Task: estimate the DFT (r2SCAN) result for Cl_C in 4H-carborundum (4H host, defect with charge +3 and trigonal C3v symmetry).
Answer: average distance between the defect Cl atom and 4 neighboring Si atoms 2.294 Å and net integrated spin magnetization 0 μ_B